Calculations on the (110) facet of tetragonal Ti2CN in P4/mmm (4.3 Å thick layer) with GGA-PBE yield a mean nearest-neighbor separation of 2.075 Å, a separation of the film's two opposite outermost atomic planes of 2.231 Å and a shortest interatomic distance of 2.040 Å.

Calculations on a silicon-on-phosphorus substitution (next to 4 Nb and 2 Ta) in monoclinic ordered Ta0.5Nb0.5As0.25P0.75 in C2 (with 16.7% silicon) with r2SCAN meta-GGA (remark: doubtful) yield an average DOS within approximately ±0.4 eV of the Fermi level of 0.289 states/eV per atom.

With PET-OMat-S (machine-learned potential), we obtain for monoclinic Sn2Si3CGe4 in Cm an atomic volume of 21.7 A^3/atom.

With r2SCAN meta-GGA, we obtain for an indium-on-magnesium substitution in rhombohedral magnesium scandium gallium oxide MgScGaO4 in R3m (substitution level 1/4) an energy of substitution of 4.61 eV.

Calculations on a neutral vacancy on the molybdenum sublattice (next to 6 Se) in trigonal ordered W0.5Mo0.5SSe in P3m1 (36-atom host supercell, chemical potentials taken from the elemental phases) with DFT-LDA (remark: doubtful: it includes the strain energy of another functional's geometry) yield a formation enthalpy of 5.53 eV.

With GGA-PBEsol, we obtain for rhombohedral Ba3Sr2Al9 intermetallic in R3m (remark: doubtful: it includes the strain energy of another functional's geometry) a formation energy from the elements of -0.25 eV per atom.

Calculations on the (010) facet of monoclinic TiTaSiGe in Cm (5.3 Å thick layer) with GGA-PBE yield a specific surface energy of 1.68 J/m2.

Calculations on the (11-20) facet of trigonal ordered Ga0.5Al0.5P in P3m1 (5.8 Å thick layer) with SevenNet-0+D3(BJ) (machine-learned potential) yield a specific surface energy of 1.00 J/m2.

With r2SCAN meta-GGA, we obtain for cubic cadmium oxide CdO in F-43m (remark: doubtful: so small a gap may close between the k-points) a calculated band-gap energy of 0.06 eV. In experiments on CdO (Fm-3m), the optical gap is 2.1 eV (mostly optical gaps, may exceed electronic gap).

With PBE+D3(BJ), we obtain for a neutral selenium-on-sulfur antisite (site 1 of 2) in trigonal ordered InTe0.25Se0.5S0.25 in P3m1 (48-atom host supercell, chemical potentials taken from the elemental phases) a formation enthalpy of 0.15 eV.

Calculations on the (110) facet of tetragonal MgGeP2 in I-42d (8.2 Å thick layer) with SevenNet-0 (machine-learned potential) yield a specific surface energy of 0.65 J/m2.

Calculations on trigonal ordered Sn0.25Si0.75 in P3m1 with SevenNet-0 (machine-learned potential) yield an atomic volume of 23.6 A^3/atom.

With r2SCAN+D4, we obtain for monoclinic ordered Bi2Se0.5S2.5 in Pm an atomic volume of 26.9 A^3/atom.

Calculations on Al2In2GaAs2Sb3 in Pm with r2SCAN meta-GGA yield an atomic volume of 28.8 A^3/atom.

Calculations on a bismuth-on-tellurium substitution in trigonal NbWSe3Te in P3m1 (with 11.1% bismuth) with r2SCAN meta-GGA yield an average DOS within approximately ±0.4 eV of the Fermi level of 0.347 states/eV per atom.

Calculations on L11 PtPd with DFT-LDA yield an average DOS within approximately ±0.2 eV of the Fermi level of 1.961 states/eV per atom and a mean magnitude of the group velocity on the Fermi surface of 3.292 10⁵ m/s.

Calculations on the (110) facet of cubic CdSe in F-43m (11.0 Å thick layer) with GGA-PBE yield a specific surface energy of 0.27 J/m2.

Calculations on monoclinic ordered W0.5Mo0.5STe in Cm with GGA-PBEsol yield a calculated band-gap energy of 0.41 eV.

Calculations on the (10-10) surface of IrCo3Ni2 in P-3m1 (8.8 Å film) with GGA-PBEsol yield a specific surface energy of 2.60 J/m2.

Calculations on the (11-20) surface of NiTeSe in P3m1 (3.7 Å film) with GGA-PBEsol yield a CBM depth below vacuum of 4.32 eV.

Calculations on a carbon-on-nitrogen substitution (site 2 of 7) in monoclinic Al4B4N7As in Pm (with 14.3% carbon) with DFT-LDA yield an average DOS within approximately ±0.4 eV of the Fermi level of 0.031 states/eV per atom.

Calculations on the (11-20) surface of MgZnO2 in P3m1 (4.9 Å film) with r2SCAN meta-GGA yield a specific surface energy of 1.38 J/m2.

With GGA-PBEsol, we obtain for the (100) facet of orthorhombic GeSc2Se2Te2 in Imm2 (8.4 Å thick layer) a CBM depth below vacuum of 4.15 eV.

Calculations on the (10-10) facet of rhombohedral NiFe intermetallic in R-3m (3.6 Å thick layer) with PET-OMat-S (machine-learned potential) yield a specific surface energy of 2.33 J/m2.